When β-Ga2O3 (C2/m) with V on 4.17% of the Ga sites (1.6×10²¹ cm⁻³) (periodic array of neutral dopants, site beside 6 O, at the undoped r2SCAN lattice, site symmetry m, no spin-orbit coupling) is calculated with r²SCAN (remark: not checked against measurements), the calculated mean energy of the majority-spin V d level in the gap (above the valence band edge) is 2.16 eV, the calculated bottom of the majority-spin V d level in the gap (above the valence band edge) is 2.01 eV, the calculated top of the majority-spin V d level in the gap (above the valence band edge) is 2.33 eV, the filling of the majority-spin V d level in the gap is 100 % and the share on V of the majority-spin V d level in the gap is 86 %.